[SevenNet-0+D3(BJ) (machine-learned potential)] InAlO3 (No. 12): frequency of the lowest Γ-point optical mode (negative values denote imaginary frequencies) = 28.20 1/cm
[DFT-PBEsol] skutterudite iridium triantimonide, -1.6% uniaxial strain parallel to [111]: frequency of the lowest Γ-point optical mode (negative values denote imaginary frequencies) = 80.13 1/cm
[DFT-PBE] ordered PbZr0.5Ti0.5O3 (No. 99): lattice constant a = 4.002 Å, ρ_calc = 7.557 g/cc, average nearest-neighbor distance ⟨dNN⟩ = 2.068 Å
[SevenNet-0 (machine-learned potential)] wurtzite magnesium oxide (No. 186), at the lattice parameters of ZnO: polycrystalline shear modulus in the Voigt-Reuss-Hill approximation = 45.44 GPa, Young's modulus (Voigt–Reuss–Hill average) = 119.1 GPa, elastic stiffness constant C11 = 175.2 GPa, elastic stiffness constant C12 = 83.52 GPa, elastic stiffness constant C13 = 70.53 GPa, elastic stiffness constant C33 = 149.2 GPa [measured: unstrained MgO (cubic, Fm-3m): Young's modulus = 320 GPa; unstrained MgO (periclase (rocksalt), Fm-3m): shear modulus = 130.2 GPa (298 K, adiabatic)]
[PBE+D3(BJ)] TaWS2Se2 (No. 156), (0001) biaxial strain, ε = +1%: lattice constant a = 3.320 Å, lattice constant c = 24.70 Å, ρ_calc = 8.266 g/cc, average nearest-neighbor distance ⟨dNN⟩ = 2.498 Å, min. S–1NN distance = 2.433 Å, maximum distance from S to its first-shell neighbors = 2.455 Å
[DFT-PBE] Li2ZnCdP2 (P-4m2), +1% uniaxial strain along [100]: lattice constant c = 5.933 Å, ρ_calc = 3.990 g/cc, average nearest-neighbor distance ⟨dNN⟩ = 2.551 Å, min. Zn–1NN distance = 2.508 Å, maximum distance from Zn to its first-shell neighbors = 2.527 Å, strain averaged over the two transverse directions = -0.197 %
[SevenNet-0 (machine-learned potential)] IrIn2 (No. 70), (010) biaxial strain, ε = +0.8%: volume = 20.7 Å³ per atom
[DFT (LDA)] AgAlSSe (No. 160): formation energy = -0.57 eV atom⁻¹